Computed values

Formula	Case	Theory	Bader atomic charge q(O) in the electronic ground state [e]	QTAIM charge of O in the presence of the core hole, including the hole's charge [e]	Number of electrons gained by the adsorbate on core-hole formation from Bader analysis, which overestimates the charge transfer
monoclinic HfO2(-111) hydroxylated to 2.3 bridged and 2.3 terminal OH groups/nm²	O atom (bonded to C) of intact adsorbed tricarbonyl(2,3-dimethylbutadiene)ruthenium, coverage 0.76 per nm²	r²SCAN on r²SCAN+rVV10 geometries	-1.14	-0.68	0.07